DFT results

DFT-PBEsol predicts that Sc₇Ti₄N₁₂ (P-1) has a G of 157 GPa and a Young's modulus E of 378 GPa. r²SCAN+U+rVV10 gives NiGeO₃ (R-3) a G of 108 GPa and a Young's modulus E of 278 GPa. r²SCAN+rVV10 predicts that SnGeSe2 (R3m) has a G of 19 GPa and a Young's modulus E of 47 GPa. r²SCAN+D4 predicts that Ga3AlTeSe3 (Cm) has a G of 17 GPa and a Young's modulus E of 42 GPa. DFT-r2SCAN predicts that Lu₆Th₂V₅Re₃B₃₂ (Pm) has a G of 207 GPa and a Young's modulus E of 475 GPa. DFT-r2SCAN predicts that Ti₃Be₇Si₂ (C2) has a G of 145 GPa and a Young's modulus E of 327 GPa. DFT-r2SCAN predicts that LuRuSi₃ (Cmmm) has a G of 69 GPa and a Young's modulus E of 168 GPa. DFT-r2SCAN gives Li₁₁Ni₅Ge₄O₁₇F₃ (P-1) a G of 92 GPa and a Young's modulus E of 225 GPa.